According to r2SCAN+rVV10, BiCuOTe (P4/nmm) (metal: Ag, role: anode) has a gravimetric Ag capacity (0.05 V lower cut-off) of 0 mAh/g.